Calculated properties

Task: estimate the HSE06 result for a Sb monovacancy (V(Sb)) in α-magnesium antimonide (remark: further charges may be stable).
Answer: transition level above valence band (+1/0) 0.62 eV and transition level below conduction band (+1/0) 0.00 eV

Task: estimate the r²SCAN+rVV10 result for S3 V1 (space group P21/m, No. 11).
Answer: net moment 0.0 μB per atom

Task: estimate the r2SCAN result for the (110) surface of CaGeSiO5 (space group C2/c) (ending in O over Ca, from the bulk band edges).
Answer: electron affinity 3.4 eV

Q: What does r²SCAN with HSE06 band edges give for a Li dopant on a Sr site (Li(Sr)) in delta-strontium metasilicate (site 2i at 0.41 0.77 0.35, in the growth that favours it most) (remark: further charges may be stable)?
A: The formation energy with Fermi level in mid gap is 0.48 eV.

Q: What does r2SCAN give for a neutral Si monovacancy (V(Si)) in Hf1 Pt1 Si1 (space group Pnma, No. 62) (Si-rich)?
A: The defect formation energy is 2.7 eV.

Task: estimate the HSE06 result for the (011) surface plane of Cr1 Cu1 Mn1 O4 (space group Imma, No. 74) (outermost layer Mn, subsurface Cu, from the bulk band edges).
Answer: electron affinity 1.6 eV

Q: What does r²SCAN with HSE06 band edges give for an Yb dopant on a Sm site (Yb(Sm)) in Li3 Sb2 Sm1 (space group P-3m1, No. 164) (in the growth that favours it most) (remark: further charges may be stable; Its formation energy is below zero at every Fermi level, so either the crystal takes up this defect in bulk, or a competing phase that would limit it isn't listed)?
A: The formation energy with Fermi level at valence band top (charge -1) is -0.15 eV.

Task: estimate the r2SCAN result for monoclinic perovskite bismuth manganite (space group C2/c, No. 15).
Answer: net spin moment (with spin-orbit coupling) 3.99 μB per formula unit